At the PBEsol ΔSCF on r²SCAN+rVV10 geometries level, an O atom (bonded to Ru) of intact adsorbed RuO4 on bare Mo(110) (coverage 0.89 per nm²) (remark: not checked against measurements; partly dissociated, with a bond stretched by over 18%; at best metastable, as a reacted form is lower; a charge-transfer final state, so the main line may lie higher) shows an O 1s CLS vs. Ru-bonded O in gas-phase RuO<sub>4</sub> (WF of the adsorbate-free surface added) of -4.51 eV.
According to r²SCAN on r²SCAN+rVV10 geometries, a Hf atom (in C9H24HfN3; bonded to 3 N, and to Si of the surface) of the adsorbed product of the step Si-H* + Hf(NEtMe)4 → Si-Hf(NEtMe)3* + HNEtMe on Si(111), with one H on each top Si atom (coverage 0.87 per nm²) (remark: the product may have lower forms) has a ground-state Bader charge of Hf of 2.15 e, a Bader charge of Hf with the core hole (hole charge included) of 1.99 e and a Bader electron gain ΔN of the adsorbate in response to core ionization (overestimates the transferred charge) of 0.43.